{"compound": "TlNpO(PO₄)", "space_group": "C2/c", "method": "r²SCAN+U", "energy separation between the spin-up and spin-down valence band maxima [eV]": 1.01, "opposite-spin CBM relative to the overall CBM [eV]": 0.77}
{"compound": "RbIn₂PuI₆", "space_group": "R3", "method": "r²SCAN+rVV10", "in-plane (ab) hole effective mass [m0]": 0.81, "hole effective mass along c [m0]": 1.2}
{"compound": "Tl₅AsS₄Cl₂", "space_group": "Amm2", "method": "r²SCAN", "r2SCAN band gap before spin-orbit correction [eV]": 1.51}
{"compound": "LaAg₂Si₂", "space_group": "P4/nmm", "method": "r²SCAN", "σ_abs/V for a small spherical nanoparticle in water at λ = 400–700 nm [μm²/μm³]": 16, "σ_abs/V for a small spherical nanoparticle in water at λ = 700–1350 nm [μm²/μm³]": 7.4}
{"compound": "potassium hexachloromolybdate(IV)", "space_group": "C2/m", "method": "r²SCAN+U+rVV10", "hole effective mass at 22° from [101] [m0]": 2.4, "b-axis hole effective mass [m0]": 5.3, "hole effective mass at 11° from [10−1] [m0]": 5.9}
{"compound": "Zr₇Co₂Pd₂", "space_group": "Imm2", "method": "r²SCAN", "electric field gradient Vzz at Co [×10²¹ V/m²]": 6.00, "Co quadrupolar asymmetry parameter ηQ": 0.35, "magnitude of the Co quadrupole coupling constant [MHz]": 61.0, "Co NQR frequency ν_NQR (highest line) [MHz]": 12.9}
{"compound": "La₂TiVS₆", "space_group": "P2₁/c", "method": "r²SCAN", "C46 [GPa]": 0.4}
{"compound": "Ag₅Zn₄", "space_group": "I4/mmm", "method": "r²SCAN", "4d-projected electron count per Ag site in the occupied bands": 9.9, "mean energy of the filled silver 4d states measured from the Fermi level [eV]": -5.18, "3d-projected electron count per Zn site in the occupied bands": 10, "mean energy of the filled zinc 3d states measured from the Fermi level [eV]": -7.79}
{"compound": "Rb2Sr2WO6", "space_group": "C2/m", "method": "r²SCAN shifted to the HSE06 gap", "refractive index n for 589 nm light polarised almost normal to the a–b plane": 1.83, "index of refraction at 7° to the a-axis for a wavelength of 589 nm": 1.87, "b-axis refractive index at 589 nm": 1.89}
{"compound": "GdCoAl4Si2", "space_group": "P4/mmm", "method": "r²SCAN", "electric field gradient Vzz at Gd [×10²¹ V/m²]": 8.40, "Gd quadrupolar asymmetry parameter ηQ": 0.02, "magnitude of the Gd quadrupole coupling constant [MHz]": 258, "Gd NQR frequency ν_NQR (highest line) [MHz]": 129, "electric field gradient Vzz at Co [×10²¹ V/m²]": 2.20, "Co quadrupolar asymmetry parameter ηQ": 0.03}
{"compound": "CoB₂S₄O₁₆", "space_group": "P2₁/c", "method": "r²SCAN+U", "energy above the ground-state hull [meV/atom]": 0.0, "density [g cm⁻³]": 2.85}
{"compound": "Rb₄Cd₃Cl₁₀", "space_group": "I4/mmm", "method": "r²SCAN+rVV10", "in-plane (ab) hole effective mass [m0]": 1.0}